{"formula": "Mn replacing Ni at a (111) twin boundary in NiSi (MnP-type)", "case": "number of solute atoms per unit GB area = 2.63 nm⁻²", "xc": "PBEsol + Landauer transport", "remark": "the same calculation in r2SCAN missed its lab check on pure metals' clean boundaries; what a magnetic solute adds depends strongly on the functional; may not be converged", "spin-up resistance-area product [fΩ m²]": 3.15, "RA of the spin-down channel alone [fΩ m²]": 3.89}
{"formula": "Ni in fcc Rh (at the Σ3 (112)[1-10] STGB)", "case": "on Rh sites, solute coverage 1.41 atoms/nm²", "xc": "r2SCAN + Landauer transport", "remark": "this method missed its lab check on pure metals' clean boundaries; what a magnetic solute adds depends strongly on the functional; the functionals differ on the solute's moment; may not be converged", "spin-up resistance-area product [fΩ m²]": 0.766, "RA of the spin-down channel alone [fΩ m²]": 0.780}
{"formula": "Co at the Σ5 CSL twist boundary on the (001) plane of fcc Cu", "case": "on Cu sites, solute coverage 3.13 atoms/nm²", "xc": "PBEsol + Landauer transport", "remark": "the same calculation in r2SCAN missed its lab check on pure metals' clean boundaries; the functionals differ widely on the added resistance; what a magnetic solute adds depends strongly on the functional; may not be converged", "spin-up resistance-area product [fΩ m²]": 0.336, "RA of the spin-down channel alone [fΩ m²]": 1.33}